HF-induced Si–O scission of Si(NHSiH3)(OSiH3)(OH)-OSiH3 (SiON cluster model) in water, 3 additional explicit water molecules, 1 M etchant, associative mechanism; ωB97M-V/SMD//B3LYP-D4 (remark: this method missed its lab check; in ωB97M-V/SMD it lies below a neighboring minimum, so is no barrier from that side); Gibbs free energy of the second transition state (H transfer) relative to the separated reactants at 25 °C: 40.9 kJ/mol; ΔG(separated reactants → Si-O cleavage TS3) at 25 °C: 40.0 kJ/mol
scission of the Si-N bond of Si(NHSiH3)2(OH)-NHSiH3 (a Si3N4 model cluster) by H2F3⁻ in aqueous solution, 3 additional explicit water molecules, 1 M etchant, associative mechanism; ωB97M-V/SMD//B3LYP-D4 (remark: this method missed its lab check; in ωB97M-V/SMD it lies below a neighboring minimum, so is no barrier from that side); free energy of the second transition state (Si–N bond breaking) relative to the isolated reactants at 25 °C: 0.3 kJ/mol
water attack on cluster-modeled GaAs (Ga(OH)2(H2O)-AsH2) with Ga-As bond rupture in aqueous solution, hydrolyzed in pure water, 3 more waters included explicitly; PBE0-D3(BJ)/SMD//B3LYP-D4 (remark: this method missed its lab check; no saddle was found, so a constrained structure stands in for it; includes the metal's uptake of water; the metal may hold too few waters); free energy of the second transition state (Ga–As bond breaking) relative to the isolated reactants at 25 °C: 92.6 kJ/mol
the aqueous cleavage of the Ge-O bond of GeH2(GeH3)-OH (a cluster model of germanium) by HF, 3 further explicit waters, etchant at 1 mol/L, associative path; ωB97M-V/SMD//B3LYP-D4 (remark: this method missed its lab check; no saddle was found, so a constrained structure stands in for it); free energy of the second transition state (Ge–O bond breaking) relative to the isolated reactants at 25 °C: 13.1 kJ/mol
aqueous hydrolysis of the Si–O bond in the Zr silicate model cluster Si(OH)3-OZr(OH)3 with the assistance of H3PO4, 3 additional explicit water molecules, 1 M etchant, associative mechanism; r²SCAN-D4/SMD//B3LYP-D4 (remark: this method missed its lab check; in ωB97M-V/SMD it lies below a neighboring minimum, so is no barrier from that side; includes the metal's uptake of water; the metal may hold too few waters; forms with a further bridge, which can be much lower, were left out); Gibbs free energy of the second transition state (H transfer) relative to the separated reactants at 25 °C: -4.0 kJ/mol
NH3-mediated Mo–O bond scission in the MoO3 model cluster MoO2(OH)-OMoO2OH in water, 3 added explicit waters, c(etchant) = 1 mol/L, via initial addition of the new group to the metal; ωB97M-V/SMD//B3LYP-D4 (remark: this method missed its lab check; the vibrations don't confirm a saddle; includes the metal's uptake of water; the metal may hold too few waters; forms with a further bridge, which can be much lower, were left out); free energy of the second transition state (Mo–O bond breaking) relative to the isolated reactants at 25 °C: 9.5 kJ/mol
cleavage of the Si–Si bond in the Si cluster model Si(SiH3)2F-SiH3 by aqueous OH⁻, 3 additional explicit water molecules, 1 M etchant, associative mechanism; DLPNO-CCSD(T)/CBS//B3LYP-D4 plus ωB97M-V/SMD solvation (remark: this method missed its lab check; no saddle was found, so a constrained structure stands in for it); ΔG(TS2, Si–Si cleavage) vs. separated reactants at 25 °C: 22.3 kJ/mol
the aqueous cleavage of the Ta-O bond of TaO(OH)2-OTaO(OH)2 (a cluster model of Ta2O5) by H2O2 (keeping its O-O bond), 3 further explicit waters, etchant at 1 mol/L, a path on which the metal first binds the new group; LC-ωPBE-D3(BJ)/SMD//B3LYP-D4 (remark: this method missed its lab check; in ωB97M-V/SMD it lies below a neighboring minimum, so is no barrier from that side; includes the metal's uptake of water; the metal may hold too few waters; forms with a further bridge, which can be much lower, were left out); Gibbs free energy of the second transition state (H transfer) relative to the separated reactants at 25 °C: -60.4 kJ/mol
aqueous cleavage of the Sb-O bond of Sb(OH)2-OSb(OH)2 (a cluster model of the native oxide of a III-V compound of Sb) by H2O2 (keeping its O-O bond), 3 additional explicit water molecules, 1 M etchant, associative mechanism; LC-ωPBE-D3(BJ)/SMD//B3LYP-D4 (remark: this method missed its lab check; no saddle was found, so a constrained structure stands in for it); free energy of the second transition state (Sb–O bond breaking) relative to the isolated reactants at 25 °C: 40.1 kJ/mol
water attack on the SiN_x model cluster Si(NH2)2F-NHSiH3 in the aqueous phase with rupture of the Si–N bond, in neat water with 6 additional explicit waters, associative route; LC-ωPBE-D3(BJ)/SMD//B3LYP-D4 (remark: this method missed its lab check; in ωB97M-V/SMD it lies below a neighboring minimum, so is no barrier from that side); Gibbs free energy of the second transition state (H transfer) relative to the separated reactants at 25 °C: 49.9 kJ/mol; Gibbs energy ΔG of transition state 3 (involving 2 hydrogen transfers) at 25 °C referenced to the reactants at infinite separation: 46.8 kJ/mol; TS5 Gibbs free energy w.r.t. reactants at infinite separation (H transfer, 25 °C): 8.2 kJ/mol
SiO2 etching by aqueous HF2⁻ plus NH4⁺ (cluster Si(OSiH3)(OH)2-OSiH3, Si-O bond broken), associative reaction path, 1 M etchant as a preformed complex, 3 added explicit waters; ωB97M-V/SMD//B3LYP-D4 (remark: this method missed its lab check; in ωB97M-V/SMD it lies below a neighboring minimum, so is no barrier from that side); Gibbs free energy of the second transition state (H transfer) relative to the separated reactants at 25 °C: 36.6 kJ/mol; ΔG(separated reactants → Si-O cleavage TS3) at 25 °C: 36.3 kJ/mol
the aqueous cleavage of the Si-C bond of SiF3-CH3 (a cluster model of a low-k organosilicate) by HF2⁻, 2 further explicit waters, etchant at 1 mol/L, associative path; r²SCAN-D4/SMD//B3LYP-D4 (remark: this method missed its lab check; in ωB97M-V/SMD it lies below a neighboring minimum, so is no barrier from that side); Gibbs free energy ΔG at 25 °C of the second transition state, in which the Si–F bond forms and hydrogen is transferred, referenced to infinitely separated reactants: 33.5 kJ/mol
water attack on cluster-modeled GaP (Ga(OH)2(H2O)-PH2) with Ga-P bond rupture in aqueous solution, hydrolyzed in pure water, 4 more waters included explicitly; ωB97M-V/C-PCM//B3LYP-D4 (remark: this method missed its lab check; in ωB97M-V/SMD it lies below a neighboring minimum, so is no barrier from that side; includes the metal's uptake of water; the metal may hold too few waters); free energy of the second transition state (Ga–P bond breaking) relative to the isolated reactants at 25 °C: -0.9 kJ/mol
the aqueous cleavage of the Si-N bond of Si(NH2)2(OH)-N(SiH3)2 (a cluster model of silicon nitride) by HF2⁻, 3 further explicit waters, etchant at 1 mol/L, associative path; r²SCAN-D4/SMD//B3LYP-D4 (remark: this method missed its lab check; in ωB97M-V/SMD it lies below a neighboring minimum, so is no barrier from that side); free energy at 25 °C of the second activated complex (2 hydrogen transfers) relative to the sum of the individual reactant free energies: 8.1 kJ/mol
the aqueous cleavage of the Si-N bond of Si(CH3)(NH2)2-NHSiH3 (a cluster model of SiCN) by acid hydrolysis with H3O⁺, 3 further explicit waters, etchant at 1 mol/L, associative path; LC-ωPBE-D3(BJ)/SMD//B3LYP-D4 (remark: this method missed its lab check; in ωB97M-V/SMD it lies below a neighboring minimum, so is no barrier from that side); Gibbs free energy of the second transition state (H transfer) relative to the separated reactants at 25 °C: -12.0 kJ/mol
H3O⁺-mediated Si–N hydrolysis in the SiN_x cluster model Si(OH)3-NHSiH3 in aqueous acid, 3 additional explicit water molecules, 1 M etchant, associative mechanism; r²SCAN-D4/SMD//B3LYP-D4 (remark: this method missed its lab check; in ωB97M-V/SMD it lies below a neighboring minimum, so is no barrier from that side); Gibbs free energy of the second transition state (H transfer) relative to the separated reactants at 25 °C: 21.1 kJ/mol
the aqueous cleavage of the Si-O bond of Si(OSi(OH)3)F2-OSi(OH)3 (a cluster model of SiO2) by HF with H3O⁺, 3 further explicit waters, etchant at 1 mol/L, its parts already together, associative path; ωB97M-V/C-PCM//B3LYP-D4 (remark: this method missed its lab check; in ωB97M-V/SMD it lies below a neighboring minimum, so is no barrier from that side); Gibbs free energy of the second transition state (H transfer) relative to the separated reactants at 25 °C: 42.5 kJ/mol; ΔG(separated reactants → Si-O cleavage TS3) at 25 °C: 35.1 kJ/mol
the aqueous oxidation of the Si-C bond of Si(OH)3-CH3 (a cluster model of a low-k organosilicate) by peracetic acid, 3 further explicit waters, etchant at 1 mol/L, multistep oxidation; ωB97M-V/SMD//B3LYP-D4 (remark: this method missed its lab check; probably too high, as this functional overestimates saddles with a long O-O bond); Gibbs energy of the second transition state relative to the separated reactants (C-O forms, Si-C breaks, O-O breaks and H transfer, 25 °C): 160.8 kJ/mol
the aqueous cleavage of the Zr-N bond of ZrF3-NHZr(OH)3 (a cluster model of the oxidised surface of a nitride of Zr) by H2O2 (keeping its O-O bond), 3 further explicit waters, etchant at 1 mol/L, a path on which the metal first binds the new group; LC-ωPBE-D3(BJ)/SMD//B3LYP-D4 (remark: this method missed its lab check; in ωB97M-V/SMD it lies below a neighboring minimum, so is no barrier from that side; includes the metal's uptake of water; the metal may hold too few waters; forms with a further bridge, which can be much lower, were left out); Gibbs free energy of the second transition state (H transfer) relative to the separated reactants at 25 °C: -160.5 kJ/mol
Ge–Ge bond cleavage by water in the Ge cluster model GeH2(GeH3)-GeH3 in the aqueous phase, microsolvated by 3 additional waters, in pure water, direct adduct-free channel; ωB97M-V/C-PCM//B3LYP-D4 (remark: this method missed its lab check; in ωB97M-V/SMD it lies below a neighboring minimum, so is no barrier from that side); Gibbs free energy of the second transition state (H transfer) relative to the separated reactants at 25 °C: 165.0 kJ/mol
rupture of the Si–N bond of Si(NHSiH3)3-NH2 (a model cluster for silicon nitride) by a water molecule with the aid of the F⁻ anion in aqueous solution, 3 additional explicit water molecules, 1 M etchant, associative mechanism; ωB97M-V/SMD//B3LYP-D4 (remark: this method missed its lab check; in ωB97M-V/SMD it lies below a neighboring minimum, so is no barrier from that side); free energy of the second transition state (Si–N bond breaking) relative to the isolated reactants at 25 °C: 10.1 kJ/mol
Si–O bond-breaking reaction of the SiO2 model cluster Si(OH)3-OSi(OH)3 with HF and HCl in water, associative reaction path, 1 M etchant as a preformed complex, 3 added explicit waters; LC-ωPBE-D3(BJ)/SMD//B3LYP-D4 (remark: this method missed its lab check; in ωB97M-V/SMD it lies below a neighboring minimum, so is no barrier from that side); Gibbs free energy of the second transition state (H transfer) relative to the separated reactants at 25 °C: 27.3 kJ/mol
Nb–N bond-breaking step in wet etching of surface-oxidized niobium nitride by aqueous H2O2 (NbO(OH)2-NHNbO(OH)2 cluster, no O–O scission), 3 added explicit waters, c(etchant) = 1 mol/L, via initial addition of the new group to the metal; r²SCAN-D4/SMD//B3LYP-D4 (remark: this method missed its lab check; in ωB97M-V/SMD it lies below a neighboring minimum, so is no barrier from that side; includes the metal's uptake of water; the metal may hold too few waters; forms with a further bridge, which can be much lower, were left out); Gibbs free energy of the second transition state (H transfer) relative to the separated reactants at 25 °C: -56.2 kJ/mol
cleavage of the Si-N bond in Si(NH2)2F-NHSiH3 (Si3N4 cluster model) by aqueous HF in the presence of H3PO4, associative reaction path, 1 M etchant as a preformed complex, 3 added explicit waters; ωB97M-V/C-PCM//B3LYP-D4 (remark: this method missed its lab check; in ωB97M-V/SMD it lies below a neighboring minimum, so is no barrier from that side); Gibbs free energy of the second transition state (H transfer) relative to the separated reactants at 25 °C: -49.2 kJ/mol
the aqueous cleavage of the Si-Si bond of Si(SiH3)2(OH)-SiH3 (a cluster model of silicon) by HF2⁻, 1 further explicit water, etchant at 1 mol/L, associative path; DLPNO-CCSD(T)/CBS//B3LYP-D4 plus ωB97M-V/SMD solvation (remark: this method missed its lab check; no saddle was found, so a constrained structure stands in for it; with so few waters the separated reactants lie too high, so the etchant seems too reactive); ΔG(TS2, Si–Si cleavage) vs. separated reactants at 25 °C: 82.1 kJ/mol
acid hydrolysis reaction [B(OH)F2–F]⁻(aq) + H3O⁺(aq) (B–F cleavage), 3 extra explicit H2O, [etchant] = 1 M, dissociative mechanism; ωB97M-V/C-PCM//B3LYP-D4 (remark: this method missed its lab check; no saddle was found, so a constrained structure stands in for it); G(TS2) − ΣG(isolated reactants) for the B–O bond-forming step at 25 °C: 56.5 kJ/mol
the aqueous cleavage of the Si-O bond of Si(CH(CH3)2)(OH)2-OSiH3 (a cluster model of a low-k film or a silane's monolayer) by HF, 3 further explicit waters, etchant at 1 mol/L, associative path; ωB97M-V/SMD//B3LYP-D4 (remark: this method missed its lab check; in ωB97M-V/SMD it lies below a neighboring minimum, so is no barrier from that side); Gibbs free energy of the second transition state (H transfer) relative to the separated reactants at 25 °C: 54.6 kJ/mol
aqueous-phase Si–C bond cleavage by H2O in a Si(CH3)2(OH)-CH3 cluster model of low-k organosilicate glass, 3 further explicit waters, in pure water, dissociative path; ωB97M-V/SMD//B3LYP-D4 (remark: this method missed its lab check; no saddle was found, so a constrained structure stands in for it); Gibbs free energy of TS2 (Si–O bond formation and 3 H transfers) relative to the separated reactants at 25 °C: 115.0 kJ/mol
wet-etch step in which aqueous F⁻ with NH4⁺ cleaves the Si-Si bond of SiH2(SiH3)-SiH3 (cluster model of Si), associative reaction path, 1 M etchant as a preformed complex, 3 added explicit waters; LC-ωPBE-D3(BJ)/SMD//B3LYP-D4 (remark: this method missed its lab check; no saddle was found, so a constrained structure stands in for it; in ωB97M-V/SMD it lies below a neighboring minimum, so is no barrier from that side); ΔG(TS2, Si–Si cleavage) vs. separated reactants at 25 °C: 114.1 kJ/mol
Si–O scission (cluster: Si(CH3)2(OH)-OSiH3, model for: low-k OSG, etchant: HF, solvent: water), 3 additional explicit water molecules, 1 M etchant, associative mechanism; ωB97M-V/C-PCM//B3LYP-D4 (remark: this method missed its lab check; in ωB97M-V/SMD it lies below a neighboring minimum, so is no barrier from that side); Gibbs free energy of the second transition state (H transfer) relative to the separated reactants at 25 °C: 76.7 kJ/mol; TS3 free energy vs. free reactants (H transfer with Si-O bond rupture, 25 °C): 77.5 kJ/mol
Si–N bond cleavage in the silicon nitride cluster model Si(NHSiH3)2F-NHSiH3 by HF with acetic acid in aqueous solution, associative reaction path, 1 M etchant as a preformed complex, 3 added explicit waters; r²SCAN-D4/SMD//B3LYP-D4 (remark: this method missed its lab check; in ωB97M-V/SMD it lies below a neighboring minimum, so is no barrier from that side); Gibbs free energy of the second transition state (H transfer) relative to the separated reactants at 25 °C: 8.1 kJ/mol
HCl-mediated Y–O bond scission in the Y2O3 model cluster YF2(H2O)-OY(OH)2(H2O) in water, 3 extra explicit H2O, [preassociated etchant] = 1 M, via initial coordination of the entering group to the metal; ωB97M-V/SMD//B3LYP-D4 (remark: this method missed its lab check; in ωB97M-V/SMD it lies below a neighboring minimum, so is no barrier from that side; includes the metal's uptake of water; the metal may hold too few waters; forms with a further bridge, which can be much lower, were left out); free energy of the second transition state (Y–O bond breaking) relative to the isolated reactants at 25 °C: -112.3 kJ/mol